Simulation summary

## Zr2Nb3N5 [R-3m]
PET-OMat-S (machine-learned potential) results
enthalpy of formation: -1.3 eV/atom

## W4S3Se5 [Pm], +2.4% shear strain between [010] and [001]
r²SCANh results
theoretical band-gap energy: 1.4 eV

## GeSb2S4, isolated sheet, in the GeSb2Se4 lattice
rev-vdW-DF2 results
mean distance to the closest neighbouring atom: 2.689 Å
separation of the outermost nuclei along the surface normal: 9.656 Å
average S-site bond length (first coordination sphere): 2.757 Å

## Fe2Co [Fmmm], -1% (001) biaxial strain
GGA-PBE results
remark: doubtful
electronic density of states near the Fermi level (within about 0.2 eV): 0.624 states/eV per atom

## HfTi3O8 [Cmmm], +0.75% biaxial strain in the (010) plane
GFN1-xTB (tight binding) results
orientationally averaged effective hole mass (harmonic average): 0.789 m_0
elastic strain energy: 1.201 meV per atom
average in-plane stress (σxx + σyy)/2 (tensile > 0): 2.642 GPa

## Co2SrGe2 [I4/mmm]
GGA-PBEsol results
ρ0 × λ (∥ c): 16.26 10⁻¹⁶ Ω m²

## Cr2Li4O5 [Fddd]
r²SCAN results
net magnetization: 0.0 μB/atom

## WZrK2O6 [P4/mmm], pressurized to 6 GPa
r²SCAN results
electronic density of states near the Fermi level (within about 0.2 eV): 0.090 states/eV per atom